Task: estimate the vdW-DF2 result for aluminum chloride (AlCl3) (R-3) (at 1.5 GPa).
Answer: calculated E_g 5.0 eV

Q: What does HSE give for AuF6Gd (R-3) (remark: doubtful: the cells may be in different spin or electronic states, so their differences needn't come from the stated change; without LO-TO splitting)?
A: The highest phonon wavenumber at q = 0 (without LO–TO splitting) is 587 cm⁻¹.

Q: What does SOGGA give for monoclinic aluminum niobate (+1% biaxial strain in the (001) plane)?
A: The E_strain is 2.502 meV/atom and the mean biaxial stress (tension positive) is 3.744 GPa.

Q: What does r²SCAN+rVV10 give for BiSc3SeTe5 (Cm) (+1% biaxial strain in the (100) plane)?
A: The E_strain is 1.632 meV/atom and the mean biaxial stress (tension positive) is 0.864 GPa.

Task: estimate the GGA-PBEsol result for BiGeTe2 (R-3m).
Answer: volume per atom 29 A^3/atom

Task: estimate the GGA-PBEsol result for GeMnSr (P4/nmm) (+1% uniaxial strain along [001]).
Answer: mean transverse normal strain -0.160 %

Task: estimate the MACE-MPA-0 (machine-learned potential) result for AgCdY2 (P4/mmm) (+2.4% biaxial strain in the (001) plane, other dimensions held) (remark: without LO-TO splitting).
Answer: highest phonon wavenumber at q = 0 (without LO–TO splitting) 114 cm⁻¹

Task: estimate the r²SCAN result for N3WY (Cmcm).
Answer: static ε_r 18